crystal, case, theory, remark, ¹⁷O Fermi contact term [MHz], ¹⁷O dipolar hyperfine coupling T (A∥ = a_iso + 2T) [MHz]
baddeleyite (O2Zr), "Cl on the O site next to Ge on the Zr site, charge 0, spin 1/2, on the O site with 3 Zr at a mean 2.09 Å, about C1 symmetry, nucleus: O with 3 Zr at 2.13 to 2.28 Å and 1 Ge at 2.16 Å, 2.16 Å from the atom with the most spin", r2SCAN on HSE06 geometries, this charge is never the stable one; in a test radical the isotropic part was over 25% off the all-electron value, -105, -15.3